First-principles data

* alpha-Al2O3 [R-3c], vacancy of Al next to interstitial H, charge -1, spin 1/2, about C1 symmetry, nucleus: Al with 6 O at 1.85 to 1.97 Å, 3.99 Å from the atom with the most spin: HSE06 hybrid DFT (remark: the isotropic part lacks core polarization) smallest-magnitude principal component of A(²⁷Al) 2.17 MHz, intermediate-magnitude principal component of A(²⁷Al) 2.24 MHz, aluminum-27 A-tensor principal value with the largest magnitude 7.98 MHz